Computed values

| Compound | Symmetry | Method | Remark | Result |
|---|---|---|---|---|
| Cs3RuCl6 | C2/m | r2SCAN+rVV10 | - | electron density-of-states effective mass 6.9 mₑ; 300 K effective density of conduction-band states NC 4.6e+20 per cm³; splitting between the lowest CB and the next like-spin CB 1.47 eV; energy of the opposite-spin conduction band minimum above the CBM 1.24 eV; hole effective mass mp* 11 mₑ; hole density-of-states effective mass 8.6 mₑ |
| CuMgSi2O6 | C2/c | r2SCAN meta-GGA | - | electron density-of-states effective mass 17 mₑ; 300 K effective density of conduction-band states NC 1.8e+21 per cm³; splitting between the lowest CB and the next like-spin CB 0.00 eV; hole effective mass mp* 17 mₑ; hole density-of-states effective mass 12 mₑ; effective valence band density of states (300 K) 1e+21 per cm³ |
| monoclinic Li2AgNpO6 | C2/m | r2SCAN meta-GGA | Its Ag is formally divalent, but has no moment here. Opposed spins weren't tried, and may lie lower and have a far wider gap, so this state and its values may be false | electron density-of-states effective mass 2.8 mₑ; 300 K effective density of conduction-band states NC 1.2e+20 per cm³; energy separation between the two lowest conduction bands 0.43 eV; hole effective mass mp* 1.8 mₑ; hole density-of-states effective mass 3.3 mₑ; effective valence band density of states (300 K) 1.5e+20 per cm³ |
| triclinic Ba2PbO3 | P-1 | r2SCAN meta-GGA | - | electron density-of-states effective mass 1.7 mₑ; 300 K effective density of conduction-band states NC 5.8e+19 per cm³; energy separation between the two lowest conduction bands 0.37 eV; hole effective mass mp* 2.6 mₑ; hole density-of-states effective mass 4.7 mₑ; effective valence band density of states (300 K) 2.5e+20 per cm³ |